Simulation summary

formula & symmetry & case & functional & result \\
\hline
AgAuSb & F-43m & - & HSE06 & average DOS within approximately ±0.2 eV of the Fermi level 0.302 states/eV per atom; average band velocity magnitude at E_F 10.96 10⁵ m/s \\
ordered Ta2W0.5Mo0.5 & - & (110)-oriented film, about 9 Å thick, with Fe for the outermost W & HSE06 & average DOS within approximately ±0.2 eV of the Fermi level 0.590 states/eV per atom \\
LaYInGa & F-43m & (110) surface, 10.5 Å film & rMS-RPBEl & average DOS within approximately ±0.2 eV of the Fermi level 0.719 states/eV per atom \\
Au2Si2Th & I4/mmm & (100) surface, 8.6 Å film & PBEsol & average DOS within approximately ±0.2 eV of the Fermi level 0.503 states/eV per atom \\
As2Ni5Sn & - & (001)-oriented film, about 11 Å thick (on the ordered crystal's own axes), with Sb for the outermost As & AM05 & average DOS within approximately ±0.2 eV of the Fermi level 0.685 states/eV per atom \\
CoGeZr & P4/nmm & (001) surface, 12.8 Å film & r2SCAN & average DOS within approximately ±0.2 eV of the Fermi level 0.704 states/eV per atom \\
Mo4V5 & I4/mmm & (110) surface, 12.9 Å film & r2SCAN & average DOS within approximately ±0.2 eV of the Fermi level 0.912 states/eV per atom \\
Sc3Rh4Cu & R-3m & (10-10) surface, 6.4 Å film & PBEsol & average DOS within approximately ±0.2 eV of the Fermi level 0.567 states/eV per atom \\
InPtSr & P213 & (001) surface, 3.5 Å film & LDA & average DOS within approximately ±0.2 eV of the Fermi level 0.899 states/eV per atom \\
IrSi & P21/c & (010) surface, 11.4 Å film & r²SCAN+SOC & average DOS within approximately ±0.2 eV of the Fermi level 0.302 states/eV per atom \\
Al4CuNi4Pt & Amm2 & - & r2SCAN & average DOS within approximately ±0.2 eV of the Fermi level 0.485 states/eV per atom \\
MgRh3In2 & P-3m1 & - & r²SCAN+SOC & average DOS within approximately ±0.2 eV of the Fermi level 0.237 states/eV per atom \\